Calculated properties

Within LDA, Al3B3Sb4As2 [#156] (-1.6% biaxial strain in the (0001) plane) is found to have a calculated energy band gap of 0.00 eV.
Within DD-r2SCANH, BeAl2SiN4 [#121] is found to have a calculated minimum direct energy gap of 5.598 eV.